DFT results

- substitutional N on an O site near the amorphous HfO2/amorphous InGaZn4O7 interface, at a depth of 1.9 Å in amorphous InGaZn4O7 from interface 2, with 1 Ga, 1 In and 2 Zn nearest neighbors: DFT-r2SCAN (remark: one site in one model; a metastable level in HSE06; the glass itself may hold the carrier; includes a wider rearrangement of the stack; not converged with the cell's size; the same calculation in HSE06 missed its lab check) E_t − E_v (+2/+1), a-InGaZn4O7 0.50 eV, E_t − E_v (0/-1), a-InGaZn4O7 0.62 eV
- amorphous phase of InGaZnO4 (3 K/ps quench), O atom (neighbours Ga at 1.83 Å (which has 4 O), Zn at 1.98 Å (5 O), Zn at 2.02 Å (4 O), In at 2.24 Å (6 O); 2.24 Å from the defect) at an O vacancy (charge +2; the missing O was bonded to 2 Ga and 2 Zn; nearest metals Ga at 2.1 Å, Zn at 2.2 Å, Zn at 2.3 Å, Ga at 2.4 Å and In at 3.4 Å), broadening width 1 eV, energies corrected to reproduce the experimental peak in ZnO: r2SCAN with half a core hole (remark: not checked against measurements; a learned potential made the glass) σ_peak (O K-edge absorption, 1st of 2 peaks) 1.08 Mb, X-ray absorption cross-section σ at the 2nd of 2 O K-edge peaks 0.89 Mb
- wurtzite BeO, B substitutional on Be, total spin moment of 0 μB in the -1 charge state and 1 μB in the -2 charge state: DD-r2SCAN (remark: it has rearranged away from the named sites; one charge is never the lowest (negative U); one vibration describes it poorly; from an extrapolated curve; such values missed their lab check) Huang-Rhys parameter for charge state -2, from the relaxed geometry of charge state -1 78
- C substituting for Si at the coincidence interface of B20 CoSi(001) with Ta-terminated WC-type TaN(0001), one solute atom per 1.54 nm², matched at 8:21 surface cells, rotated by 0°, TaN strained by -0.5% and -1.5%: RPBE (remark: the same calculation in r2SCAN missed its lab check; an idealized interface, with no sites tried inside the TaN; the interface was relaxed in a higher electronic state; the host has moments that may be an artifact; the conductor would break within itself first) ΔW_sep per solute atom (Rice-Wang), solute on the TaN fracture surface, negative for embrittlement 0.43 eV
- Au [Fm-3m], Pt_Au at the 60° 1/2⟨110⟩ dislocation, b = 1/2⟨110⟩, line direction ⟨110⟩, slip plane (111), defect spacing of 8.7 Å along the line: r2SCAN on PBEsol geometries (remark: this method missed its lab check in other metals) defect–dislocation interaction energy, with attraction counted as positive 0.04 eV
- atomic Cl on mixed-terminated (Al/Rh) RhAl(110) pre-dosed with 6.9 Cl per nm², A = 1.01 nm²: rev-vdW-DF2 (remark: this method missed its lab check on clean surfaces) E_ads (negative if bound) -3.16 eV, shift in adsorption energy vs. the clean surface (positive if weaker) 0.39 eV
- amorphous multicomponent oxide with In, Ga and Zn cations in a mole ratio of 4:1:1, O atom (bonded to 2 In and 1 Ga; 3.98 Å from the defect) at an O vacancy holding one H (charge +1; as H on metal; the missing O was bonded to 4 In; nearest metals In at 2.1 Å, In at 2.2 Å, In at 2.3 Å, In at 2.8 Å and In at 3.8 Å): HSE06 on r2SCAN geometries (remark: such values missed their lab check; a learned potential made the glass) ¹⁷O C_Q 5.54 MHz
- aqueous cleavage of the Ge-Ge bond of Ge(OH)2-Ge on an edge of a ten-atom cage cut from germanium and capped with H, as on a (100) face (a cluster model of germanium) by OH⁻, associative attack at 1 molar etchant, with 3 more water molecules included explicitly: ωB97M-V/SMD//B3LYP-D4 (remark: this method missed its lab check) electronic energy of the post-reaction complex with respect to the separated reactants -50.8 kJ mol⁻¹